A (10-1) slab of strontium aluminum germanide (Sr3Al2Ge4) (space group No. 12) was studied in r²SCAN, where its surface energy γ equals 0.71 J m-2.
Within r²SCAN, the Suzuki phase Na6CdCl8 (311) surface is found to have a surface energy γ of 0.36 J m-2.
Within r²SCAN, a (331) slab of Fe-Co-Ga compound Fe2CoGa (space group No. 216) is found to have a surface energy γ of 2.12 J m-2.
the CrB-type vanadium monoboride (130) surface was studied in GGA-PBEsol, where its surface energy γ equals 4.26 J m-2.
Within r²SCAN+rVV10, the thulium(III) sulfide (013) surface (space group No. 62) is found to have a surface energy γ of 0.89 J m-2.
Within r²SCAN, a (211) slab of scandium zirconium oxide (ScZr3O) (space group No. 221) is found to have a surface energy γ of 1.72 J m-2.
Within r²SCAN, the (211) surface of Ta5W4 (space group I4/mmm) is found to have a surface energy γ of 3.32 J m-2.
A (100) slab of nickel tin antimonide (Ni4SnSb12) (space group No. 204) (ISPIN = 1) was studied in r²SCAN, where its surface energy γ equals 0.41 J m-2.
Within r²SCAN+rVV10, the 2H-tantalum disulfide (0001) surface (space group No. 194) is found to have a surface energy γ of 0.19 J m-2.
Within r²SCAN, a (100) slab of Y-Ni-Pb compound Y12Ni6Pb (space group No. 204) is found to have a surface energy γ of 1.21 J m-2.
the cadmium oxalate (10-1) surface (space group No. 14) was studied in r²SCAN+rVV10, where its surface energy γ equals 0.49 J m-2.
the NaCl-type magnesium telluride (110) surface was studied in r²SCAN, where its surface energy γ equals 0.40 J m-2.